DFT results

An In atom (neighbours O at 2.01, 2.10, 2.11 and 2.13 Å; nearest metal In at 3.19 Å; 2.47 Å from the defect) at an O vacancy (charge +2; the missing O was bonded to 4 In; nearest metals In at 2.3 Å, In at 2.4 Å, In at 2.5 Å, In at 2.8 Å and Zn at 3.4 Å) in amorphous In-Zn oxide (In:Zn = 2:1) was studied in r2SCAN (remark: not checked against measurements; a learned potential made the glass; without the cell's charged background, about 0.2 eV higher per unit of positive charge; with the core hole its sign may differ), where its initial-state In 1s binding-energy shift (relative to its element's mean in the defect-free film) equals 0.66 eV and its initial-state In 1s binding-energy shift (relative to the same atom without the defect) equals 0.64 eV.
Within r2SCAN, an In atom (bonded to 5 O and 1 H; to 6 O without the defect; 1.98 Å from the defect) at an O vacancy holding one H (charge +1; as H on metal; the missing O was bonded to 3 In; nearest metals In at 1.9 Å, In at 2.0 Å, In at 2.1 Å, In at 3.6 Å and In at 3.7 Å) in amorphous In-Zn oxide (In:Zn = 5:1) (remark: not checked against measurements; a learned potential made the glass; without the cell's charged background, about 0.2 eV higher per unit of positive charge; with the core hole its sign may differ) is found to have an initial-state In 1s binding-energy shift (relative to its element's mean in the defect-free film) of 0.39 eV and an initial-state In 1s binding-energy shift (relative to the same atom without the defect) of 0.48 eV.
Within r2SCAN, an In atom (with a share of the trapped electrons; neighbours O at 2.12, 2.18, 2.26 and 2.45 Å; nearest metal Ga at 3.10 Å; 1.76 Å from the defect) at an O vacancy (charge 0; the missing O was bonded to 2 In and 1 Ga; nearest metals In at 1.5 Å, In at 1.8 Å, Ga at 2.2 Å, In at 3.6 Å and Ga at 3.7 Å) in amorphous phase of In-Ga-Zn-O with 3:2:1 cation stoichiometry (remark: not checked against measurements; a learned potential made the glass; the structure isn't a minimum in HSE06; with the core hole its sign may differ) is found to have an initial-state In 1s binding-energy shift (relative to its element's mean in the defect-free film) of 0.44 eV and an initial-state In 1s binding-energy shift (relative to the same atom without the defect) of 0.34 eV.
Within r2SCAN, an In atom (bonded to 4 O; to 5 O without the defect; 2.33 Å from the defect) at an O vacancy (charge 0; the missing O was bonded to 4 In; nearest metals In at 1.9 Å, In at 2.3 Å, In at 2.6 Å, In at 2.6 Å and In at 2.8 Å) in amorphous phase of In-Ga-Zn-O with 3:1:1 cation stoichiometry (remark: not checked against measurements; a learned potential made the glass; it may ionize in a larger cell; with the core hole its sign may differ) is found to have an initial-state In 1s binding-energy shift (relative to its element's mean in the defect-free film) of -0.04 eV and an initial-state In 1s binding-energy shift (relative to the same atom without the defect) of 0.40 eV.